DFT results

r2SCAN-D4//ωB97X-D3(BJ) run on the reactant complex of the gas-phase insertion RhH(CO)4 + SiHCl → Rh(SiH2Cl)(CO)4, singlet (remark: not checked against measurements) finished: 298 K enthalpy referenced to the isolated reactants = -39.2 kJ mol⁻¹
ωB97M-V//ωB97X-D3(BJ) run on product complex for the gas-phase protonolysis reaction Si(OCH3)2(OH)2 + H2O → Si(OCH3)(OH)3 + CH3OH, singlet spin state (remark: not checked against measurements) finished: 298 K enthalpy referenced to the isolated reactants = -30.8 kJ mol⁻¹
r2SCAN-D4//ωB97X-D3(BJ) run on the reactant complex of the gas-phase ligand exchange Pt(acac)2 + Al(CH3)2Cl → Pt(acac)Cl + Al(acac)(CH3)2, singlet; acac: acetylacetonate (remark: not checked against measurements) finished: 298 K enthalpy referenced to the isolated reactants = -77.8 kJ mol⁻¹
r2SCAN-D4//ωB97X-D3(BJ) run on post-reactive complex for Rh(C2H5)Cl2 + Zn(C2H5)2 → Rh(C2H5)2Cl + Zn(C2H5)Cl (ligand exchange, gas phase), singlet spin state (remark: not checked against measurements; a ground state's spin is unsure) finished: 298 K enthalpy referenced to the isolated reactants = -248.3 kJ mol⁻¹
r2SCAN-D4//ωB97X-D3(BJ) (ωB97X-V for some structures) run on reactant complex of the gas-phase oxygen transfer MoCp(CO)(NO) + N2O → MoOCp(CO)(NO) + N2, singlet spin state (remark: not checked against measurements) finished: 298 K enthalpy referenced to the isolated reactants = -118.9 kJ mol⁻¹
r2SCAN-D4//ωB97X-D3(BJ) run on the reactant complex of the gas-phase protolysis MoO2(acac)2 + HCOOH → MoO2(HCOO)(acac) + Hacac, singlet; Hacac: acetylacetone (enol), acac: acetylacetonate (remark: not checked against measurements) finished: 298 K enthalpy referenced to the isolated reactants = -50.0 kJ mol⁻¹
PBE0-D3(BJ)//ωB97X-D3(BJ) run on reactant complex of the gas-phase reaction Ru(cyclo[CHCHCHCHN])(EtCp) + Si(NH2)4 → Ru(cyclo[CHCHCHCHN])(NH2) + Si(NH2)3(cyclo[C(CH2CH3)CHCHCHCH]), singlet; second reactant: a molecular model of an amino group; surface modeled: silicon nitride (remark: not checked against measurements) finished: 298 K enthalpy referenced to the isolated reactants = -28.1 kJ mol⁻¹
ωB97M-V//ωB97X-D3(BJ) run on the product complex of the gas-phase protolysis Sc(Me-amd)3 + CH3OH → Sc(Me-amd)2(CH3O) + HMe-amd, singlet; HMe-amd: N,N'-dimethylacetamidine, Me-amd: N,N'-dimethylacetamidinate (remark: not checked against measurements) finished: 298 K enthalpy referenced to the isolated reactants = -90.0 kJ mol⁻¹
ωB97M-V//ωB97X-D3(BJ) run on reactant adduct in the vapor-phase ligand-exchange step WH2Cl3 + BH3 → WH3Cl2 + BH2Cl, spin doublet (remark: not checked against measurements; a structure keeps a stray imaginary mode; strong spin-orbit coupling is left out) finished: 298 K enthalpy referenced to the isolated reactants = -106.1 kJ mol⁻¹
ωB97M-V//ωB97X-D3(BJ) run on post-reactive complex for SnCl2 + SiH2I2 → SnClI + SiH2ClI (ligand exchange, gas phase), singlet spin state (remark: not checked against measurements) finished: 298 K enthalpy referenced to the isolated reactants = -51.6 kJ mol⁻¹
PBE0-D3(BJ)//ωB97X-D3(BJ) run on reactant complex of the gas-phase abstraction CuI + SiCl3 → Cu + SiCl3I, spin doublet (remark: not checked against measurements) finished: 298 K enthalpy referenced to the isolated reactants = -119.0 kJ mol⁻¹
ωB97M-V//ωB97X-D3(BJ) run on pre-reactive complex of the abstraction Ta(CH3)3Cl2 + NH2 → Ta(CH2)(CH3)2Cl2 + NH3 in the gas phase, spin doublet (remark: not checked against measurements) finished: 298 K enthalpy referenced to the isolated reactants = -110.2 kJ mol⁻¹
PW6B95-D3(BJ)//ωB97X-D3(BJ) run on reactant complex of the gas-phase oxidative addition IrCp + CH3CH2I → Ir(C2H5)CpI, S = 1 (remark: not checked against measurements; strong spin-orbit coupling is left out) finished: 298 K enthalpy referenced to the isolated reactants = -147.2 kJ mol⁻¹
PBE0-D3(BJ)//ωB97X-D3(BJ) run on the reactant complex of the gas-phase ligand exchange GaH2F + BH3 → GaH3 + BH2F, singlet (remark: not checked against measurements) finished: 298 K enthalpy referenced to the isolated reactants = -139.7 kJ mol⁻¹
PW6B95-D3(BJ)//ωB97X-D3(BJ) run on the reactant complex of the gas-phase protolysis GeH2(OH)2 + H2O → GeH(OH)3 + H2, singlet (remark: not checked against measurements) finished: 298 K enthalpy referenced to the isolated reactants = -26.5 kJ mol⁻¹
PBE0-D3(BJ)//ωB97X-D3(BJ) run on post-reactive complex for TiBr4 + Ga(CH3)3 → Ti(CH3)Br3 + Ga(CH3)2Br (ligand exchange, gas phase), singlet spin state (remark: not checked against measurements) finished: 298 K enthalpy referenced to the isolated reactants = -50.5 kJ mol⁻¹
PBE0-D3(BJ)//ωB97X-D3(BJ) run on reactant adduct in the vapor-phase ligand-exchange step TiH2Br2 + BH3 → TiH3Br + BH2Br, singlet spin state (remark: not checked against measurements) finished: 298 K enthalpy referenced to the isolated reactants = -243.7 kJ mol⁻¹
PW6B95-D3(BJ)//ωB97X-D3(BJ) run on post-reactive complex for HfCl4 + In(CH3)3 → Hf(CH3)Cl3 + In(CH3)2Cl (ligand exchange, gas phase), singlet spin state (remark: not checked against measurements) finished: 298 K enthalpy referenced to the isolated reactants = -71.7 kJ mol⁻¹
PBE0-D3(BJ)//ωB97X-D3(BJ) run on reactant adduct in the vapor-phase ligand-exchange step Ti(C2H5)Cl3 + Zn(C2H5)2 → Ti(C2H5)2Cl2 + Zn(C2H5)Cl, singlet spin state (remark: not checked against measurements) finished: 298 K enthalpy referenced to the isolated reactants = -6.3 kJ mol⁻¹
ωB97M-V//ωB97X-D3(BJ) run on ScBr3···CH3C(O)OH reactant complex on the gas-phase protonolysis pathway to Sc(CH3C(O)O)Br2 + HBr, singlet spin state (remark: not checked against measurements) finished: 298 K enthalpy referenced to the isolated reactants = -166.7 kJ mol⁻¹
ωB97M-V//ωB97X-D3(BJ) run on reactant complex of the gas-phase abstraction Ru(MeCp)2 + Cl → Ru(cyclo[C(CH2)CHCHCHCH])(MeCp) + HCl, spin doublet (remark: not checked against measurements) finished: 298 K enthalpy referenced to the isolated reactants = -102.3 kJ mol⁻¹
ωB97M-V//ωB97X-D3(BJ) run on reactant complex for gas-phase oxidative addition of H2S to RhH(CO)3 to give RhH2(SH)(CO)3, singlet spin state (remark: not checked against measurements) finished: 298 K enthalpy referenced to the isolated reactants = -23.0 kJ mol⁻¹
PW6B95-D3(BJ)//ωB97X-D3(BJ) run on reactant complex of the gas-phase oxygen transfer Ir(hfac)(CO) + N2O → IrO(hfac)(CO) + N2, singlet; hfac: hexafluoroacetylacetonate (remark: not checked against measurements; strong spin-orbit coupling is left out) finished: 298 K enthalpy referenced to the isolated reactants = -141.5 kJ mol⁻¹
ωB97M-V//ωB97X-D3(BJ) run on reactant complex of the gas-phase protolysis Sc(Me-amd)Cp2 + N2H4 → Sc(NH2NH)Cp2 + HMe-amd, singlet; HMe-amd: N,N'-dimethylacetamidine, Me-amd: N,N'-dimethylacetamidinate (remark: not checked against measurements) finished: 298 K enthalpy referenced to the isolated reactants = -41.0 kJ mol⁻¹
PW6B95-D3(BJ)//ωB97X-D3(BJ) run on prereaction complex for gas-phase formation of WO(CH3CH2O)Cl3 and HCl from WOCl4 and CH3CH2OH by protonolysis, singlet spin state (remark: not checked against measurements) finished: 298 K enthalpy referenced to the isolated reactants = -73.1 kJ mol⁻¹
ωB97M-V//ωB97X-D3(BJ) run on reactant adduct in the vapor-phase ligand-exchange step WHF5 + BH3 → WH2F4 + BH2F, singlet spin state (remark: not checked against measurements) finished: 298 K enthalpy referenced to the isolated reactants = -101.1 kJ mol⁻¹
PBE0-D3(BJ)//ωB97X-D3(BJ) run on gas-phase WBr5 + SiCl3 abstraction product complex before separation into WBr4 and SiBrCl3, S = 1 (remark: not checked against measurements; strong spin-orbit coupling is left out) finished: 298 K enthalpy referenced to the isolated reactants = -202.2 kJ mol⁻¹
r2SCAN-D4//ωB97X-D3(BJ) run on the reactant complex of the gas-phase protolysis NiClF + HF → NiF2 + HCl, triplet (remark: not checked against measurements) finished: 298 K enthalpy referenced to the isolated reactants = -56.4 kJ mol⁻¹
ωB97M-V//ωB97X-D3(BJ) run on the reactant complex of the gas-phase abstraction Nb((CH3)3CN)(N(CH3)2)3 + OH → Nb(CH3C(CH2)(CH3)N)(N(CH3)2)3 + H2O, doublet (remark: not checked against measurements) finished: 298 K enthalpy referenced to the isolated reactants = -200.5 kJ mol⁻¹
PW6B95-D3(BJ)//ωB97X-D3(BJ) run on intermediate of the gas-phase oxidative addition Rh(EtCp)(CO) + CH4 → RhH(EtCp)(CH3)(CO), singlet, with both the reactant and the product bonds (remark: not checked against measurements) finished: 298 K enthalpy referenced to the isolated reactants = -41.3 kJ mol⁻¹
PW6B95-D3(BJ)//ωB97X-D3(BJ) run on reactant adduct in the vapor-phase ligand-exchange step RhCl3 + GeH4 → RhHCl2 + GeH3Cl, singlet spin state (remark: not checked against measurements; a ground state's spin is unsure) finished: 298 K enthalpy referenced to the isolated reactants = -57.8 kJ mol⁻¹
PBE0-D3(BJ)//ωB97X-D3(BJ) run on prereaction complex for gas-phase formation of MoO(CH3S)Cl3 and HCl from MoOCl4 and CH3SH by protonolysis, singlet spin state (remark: not checked against measurements) finished: 298 K enthalpy referenced to the isolated reactants = -52.3 kJ mol⁻¹